DFT (LDA) run on tetragonal CaMnSb2 (No. 129) finished: net spin moment = 0.00 μB/atom
DFT-r2SCAN run on monoclinic Cd2Ru3O8 (No. 12) finished: net spin moment = 0.31 μB/atom
DFT-PBEsol run on tetragonal ScTi4Al5 (No. 123), lattice fixed to that of ScTi4In5 (remark: doubtful) finished: net spin moment = 0.04 μB/atom
DFT-r2SCAN run on orthorhombic Nb4Mn3Fe (No. 47), +1.6% equibiaxial strain in (010) finished: net spin moment = 0.14 μB/atom